DFT results

LAK on r2SCAN geometries gives an O atom (bonded to 2 In, 1 Ga and 1 Zn; 2.94 Å from the defect) at an O vacancy (charge +2; the missing O was bonded to 2 In, 1 Ga and 1 Zn; nearest metals In at 2.1 Å, Ga at 2.4 Å, In at 2.7 Å, Zn at 2.7 Å and In at 3.5 Å) in non-crystalline In–Ga–Zn oxide with [In]:[Ga]:[Zn] = 2:1:1 (remark: such values missed their lab check; a learned potential made the glass) a ¹⁷O quadrupolar coupling constant C_Q of -1.11 MHz.